Calculated properties

Q: What does transition-state theory on HSE06-D3(BJ)//r2SCAN+rVV10 with a ωB97M-V cluster correction give for the etch step (*Si)2GeF2 → the surface without it + GeF2(g) (GeF2 leaving; once the site has reacted with 1 F2; Ge in place of the reacting Si atom) on Si(100)-(2×1), with one F on each dimer atom (1.18 nm² cell) (remark: r2SCAN+rVV10 missed its lab check on barriers; the products lie above the transition state)?
A: The log10 of the rate constant of the barrier-crossing step at 25 °C, with k in s⁻¹ is -23.4, the log10 of the rate constant of the barrier-crossing step at 250 °C, with k in s⁻¹ is -7.2 and the log10 of the rate constant of the barrier-crossing step at 600 °C, with k in s⁻¹ is 1.3.

Task: estimate the transition-state theory on rev-vdW-DF2//r2SCAN+rVV10 result for the reaction O-H* + (O)2Si(SiCl3)Cl* → (O)3Si(SiCl3)* + HCl (later ligand exchange; following O-H* + Si2Cl6 → O-Si(SiCl3)Cl2* + HCl and then O-H* + O-Si(SiCl3)Cl2* → (O)2Si(SiCl3)Cl* + HCl; the grafted Si is bonded to two O of the surface; SiCl3 = trichlorosilyl) on amorphous SiO2 surface bearing 4.1 OH groups per nm² (1.45 nm² surface cell) (remark: r2SCAN+rVV10 missed its lab check on barriers; may be largely strain; one patch of a glass that a learned potential made).
Answer: log10 of k in 1/s for the activated step at a temperature of 100 °C -22.6, log10 of k in 1/s for the activated step at a temperature of 200 °C -15.2, log10 of k in 1/s for the activated step at a temperature of 300 °C -10.5 and log10 of k in 1/s for the activated step at a temperature of 400 °C -7.1

Q: What does transition-state theory on ωB97M-V//r2SCAN+rVV10 with a CCSD(T) cluster correction give for the reaction SnH3* → SnH* + H2(g) (elimination from an adsorbed fragment; the group's H leaves with one of its own H atoms) at the two atoms of one dimer (Ge-SnH3 and Ge-H) on otherwise hydrogen-covered silicon (001)-(2×1) surface (2.36 nm² surface cell) (remark: not checked against measurements; a higher saddle may lie on the way; the surface rearranged as it relaxed)?
A: The log10 of k in 1/s for the activated step at a temperature of 400 °C is 2.2, the log10 of k in 1/s for the activated step at a temperature of 600 °C is 4.6, the log10 of k in 1/s for the activated step at a temperature of 800 °C is 6.1 and the log10 of k in 1/s for the activated step at a temperature of 1000 °C is 7.2.

Task: estimate the transition-state theory on HSE06-D3(BJ)//r2SCAN+rVV10 result for the reaction N-H* + Hf(OtBu)4 → N-Hf(OtBu)3* + tBuOH (first ligand exchange) on β-Si3N4(0001) bearing 6.0 NH2 groups and 6.0 NH groups per nm² (1.50 nm² surface cell) (remark: r2SCAN+rVV10 missed its lab check on barriers).
Answer: base-10 logarithm of the rate constant (s⁻¹) at 100 °C, with the adsorbed state as the initial state 2.3, base-10 logarithm of the rate constant (s⁻¹) at 200 °C, with the adsorbed state as the initial state 4.5, base-10 logarithm of the rate constant (s⁻¹) at 300 °C, with the adsorbed state as the initial state 5.9 and base-10 logarithm of the rate constant (s⁻¹) at 400 °C, with the adsorbed state as the initial state 6.9